Calculated properties

With r2SCAN+rVV10, we obtain for Sr2AgBi (Fm-3m) a heat of formation of -0.72 eV/atom.

With r2SCAN+U, we obtain for CoSc2SnO6 (R3) a principal component of the electric field gradient at the cobalt site of 8.85 ×10²¹ V/m², a ηQ(Co) of 0.00, a size of the Co NMR quadrupolar coupling CQ of 89.8 MHz, a maximum cobalt nuclear quadrupole resonance (NQR) frequency of 19.3 MHz, a principal component of the electric field gradient at the tin site of 2.73 ×10²¹ V/m² and a ηQ(Sn) of 0.00.